Task: estimate the PBEsol on rescaled r²SCAN geometries result for an unsupported (100) film with a thickness of 0.22 nm, made of tantalum carbide TaC (Fm3̄m) (1 atomic layer) (remark: not checked against measurements).
Answer: energy per atom relative to the bulk crystal at 0 K 1.701 eV atom⁻¹ and excess energy normalized by the nominal surface area at 0 K 2.76 J/m^2

Q: What does DFT (r2SCAN) give for an isolated [111] nanowire with a diameter of 0.56 nm, made of osmium silicide OsSi (Pm3̄m) (10 atoms per repeat, as Os5Si5) (remark: not checked against measurements; partly reconstructed from the ideal cut; magnetic here, unlike the bulk, perhaps spuriously)?
A: The energy per atom relative to the bulk crystal at 0 K is 1.482 eV atom⁻¹ and the excess energy normalized by the nominal surface area at 0 K is 2.63 J/m^2.